First-principles data

germanium-I, Ga(Ge) defect, lowest-energy configuration for each charge state by DD-r2SCAN -> relaxation volume (charge state -1, electron reservoir at the VBM) 0.6 Å3, relaxation volume for q = -1, E_F at the CBM -7.1 Å3, strain derivative of the defect formation energy, dE_f/dε, for biaxial tension in the (001) plane, q = -1, E_F at the VBM -4 meV/%, first derivative of the defect formation energy with respect to tensile strain, [110] uniaxial stress, q = -1, Fermi level pinned at the top of the valence band -2 meV/%
zinc-blende gallium(III) phosphide, Cu(Ga) defect, lowest-energy configuration for each charge state by DD-r2SCAN (remark: not checked against measurements) -> relaxation volume (charge state -2, electron reservoir at the VBM) -5.0 Å3, relaxation volume for q = -2, E_F at the CBM 0.7 Å3, strain derivative of the defect formation energy, dE_f/dε, for biaxial tension in the (001) plane, q = -2, E_F at the VBM 33 meV/%, first derivative of the defect formation energy with respect to tensile strain, [110] uniaxial stress, q = -2, Fermi level pinned at the top of the valence band 16 meV/%